Calculated properties

- ordered Hf₀.₈₇₅Ti₀.₁₂₅O₂ (P1), aluminum at the titanium position (Al_Ti), in the growth that favours it most: r2SCAN with HSE06 band edges formation energy for EF in the middle of the band gap 0.83 eV
- BaMgBiF (P4/nmm), Al on Mg's site, in the growth that favours it most: r2SCAN+rVV10 with HSE06 band edges formation energy for EF in the middle of the band gap 0.19 eV
- BaZrN₂ (P4/nmm), lanthanum at the barium position (La_Ba), in the growth that favours it most: r2SCAN with HSE06 band edges (remark: further charges may be stable) formation energy for EF in the middle of the band gap -0.58 eV
- hexagonal BaAl₂O₄ (P6₃), native barium interstitial (Baᵢ), in the growth that favours it most: r2SCAN with HSE06 band edges (remark: further charges may be stable) formation energy for EF in the middle of the band gap -1.36 eV
- double perovskite Ba2MgWO6 (Fm-3m), Nb on W's site, in the growth that favours it most: r2SCAN with HSE06 band edges formation energy for EF in the middle of the band gap -0.16 eV
- YVO4 (Cmcm), Nd on Y's site, in the growth that favours it most: r2SCAN with HSE06 band edges (remark: further charges may be stable) formation energy for EF in the middle of the band gap 0.83 eV
- KTP-type KSnO(PO₄), chlorine at the oxygen position (Cl_O), site 4a at 0.24 0.54 0.68, in the growth that favours it most: r2SCAN with HSE06 band edges formation energy for EF in the middle of the band gap 0.76 eV
- BaAl₂(P₂O₇)₂ (P1̄), titanium at the aluminum position (Ti_Al), in the growth that favours it most: r2SCAN with HSE06 band edges formation energy for EF in the middle of the band gap 0.52 eV